Compound; Space group; Case; Theory; Remark; Result
tetragonal PdS; -; interstitial hydrogen atom; a hydrogen-like model (on r²SCAN's band mass); a hydrogen-like estimate; "defect's donor level, below the conduction-band bottom 0.02 eV; defect's deepest level, from the nearer band edge 0.02 eV"
HfSb₂; C2/m; -; r2SCAN meta-GGA; -; magnetic moment 0.00 μB/atom
orthorhombic CrNdO₃(121); -; -; band alignment (HSE06, as a correction to r²SCAN+U+rVV10); 4f levels left out; "barrier for electrons from GaAs by HSE06 at the most stable face 1.71 eV; barrier for holes from GaAs by HSE06 at the most stable face 1.25 eV; limiting barrier from GaAs by HSE06 1.25 eV"
RbScSnO4; Pm; -; r2SCAN meta-GGA; -; bulk modulus 72 GPa
NbO₆TiY; P2₁/c; -; HSE06 hybrid DFT; -; "computed least direct gap 4.95 eV; computed band gap with spin-orbit coupling 4.95 eV"
MgMnO₃ ilmenite; -; -; HSE06 hybrid DFT; -; computed band gap 4.22 eV
alpha-GeO₃Sr; -; neutral vacancy on the oxygen sublattice; HSE06 hybrid DFT; -; change of the net moment by a vacancy 0.00 μB
Hg₁₁Mg₄NiS₁₆; Fmm2; -; HSE06 hybrid DFT; -; computed band gap 1.48 eV
Cl₄Mo₃S₇; P2₁/c; -; DD-r²SCANH with spin-orbit coupling; -; excess of the least direct gap over the band gap by DD-r2SCANH 0.00 eV
MoRu3; P-6m2; -; revTPSS; -; magnetic moment 0.00 μB/atom
LaPtSr₂; P4/nmm; -; r2SCAN meta-GGA; -; magnetic moment 0.00 μB/atom
Ba₈O₂₂V₇; R3̄m; -; HSE06 hybrid DFT; -; "computed least direct gap 0.74 eV; computed band gap with spin-orbit coupling 0.35 eV"
Ti3Hg3O; Fd-3m; -; r²SCAN+rVV10; -; "density 10.91 g/cm³; energy above competing phases 231 meV/atom; cohesive energy 3.52 eV/atom; states at Fermi level 0.63 per eV per atom"
Sb4Te3S3; Pmc21; -; r²SCAN+rVV10; -; formation energy -0.18 eV/atom
tetragonal InLiO₂; -; -; the study of doping limits (r²SCAN, against HSE06's band edges); -; "p-type doping limit above the valence-band top 1.28 eV; n-type doping limit below the conduction-band bottom -0.04 eV; lower doping limit -0.04 eV"
N₆Ta₃Y; P2₁/m; -; r2SCAN meta-GGA; with most of the surface rearranged; "mean surface energy of the equilibrium shape 1.328 J/m²; share of the equilibrium shape on its main form of face 25 %; flatness of the equilibrium shape 1.45; elongation of the equilibrium shape 1.09; sphericity of the equilibrium shape 0.91; formation energy of a 5 nm particle -1.167 eV per atom"
Al₁₇La₂; R3̄m; -; r2SCAN meta-GGA; -; bulk modulus 81 GPa
Co₂In₅Zr₄(001); P2/m; spin-unpolarized; DFT (PBEsol); -; surface energy 1.32 J/m2
Ni₅O₈; C2/m; -; r²SCAN+U; -; density 5.69 g/cm³
Ga₈Gd₇O₂₄Tm; Cm; -; r2SCAN meta-GGA; -; formation energy -2.95 eV/atom
O₁₉Rb₈Ta₆; R3̄; -; r2SCAN meta-GGA; -; formation energy -2.72 eV/atom
Ba2MgTeO6; Fm-3m; -; r²SCAN+rVV10; -; formation energy -2.61 eV/atom
SrCo2Ge2; I4/mmm; -; r2SCAN meta-GGA; -; magnetic moment 0.00 μB/atom
Hg₁₂Mg₃RuS₁₆; I4̄3m; -; r²SCANh; -; formation energy -0.46 eV/atom
As₄PbSr₄; P4̄3n; -; HSE06 hybrid DFT; -; computed band gap 0.95 eV
GaSbTeZn(112̄0); R3m; -; r²SCAN+rVV10; -; ionization potential 5.02 eV
epsilon-OTi; -; -; r2SCAN meta-GGA; -; computed band gap 0.00 eV
N₄Y₃Zr₂; P3̄m1; -; r2SCAN meta-GGA; -; "shear modulus 76 GPa; Young's modulus 194 GPa"
GaSi₃₁Ti₁₆; C2; Ga at infinite dilution; r2SCAN meta-GGA; -; "heat of solution of the dopant 0.49 eV; heat of solution of the dopant at saturation 0.49 eV; change of volume by one atom of the dopant 3.5 Å³; binding energy of the dopant with a vacancy 0.31 eV"
Rb6PdSn2; R-3m; (0001) surface; r2SCAN meta-GGA; -; work function 1.66 eV
Gd₄N₂S₃; C2/m; -; HSE06 hybrid DFT; -; computed band gap 2.22 eV
O₂Sn₃Sr₉; P3̄m1; interstitial fluorine atom; a hydrogen-like model (on r²SCAN's band mass); a hydrogen-like estimate; "defect's donor level, below the conduction-band bottom 0.00 eV; defect's deepest level, from the nearer band edge 0.00 eV"